Simulation summary

Within HSE, Zn2ZrO4 [R-3m, rhombohedral] is found to have a calculated band gap of 4.2 eV.